DFT results

When PbSn5SiO8 (Imm2) (far pair) is calculated with r²SCAN+rVV10+SOC (remark: doubtful: it includes the strain energy of another functional's geometry), the defect–defect interaction energy (negative if attractive) is -0.085 eV.

When the (10-10) surface plane of GaTi2C MAX phase (P63/mmc) (5.3 Å film) is calculated with LDA, the electron work function is 4.38 eV.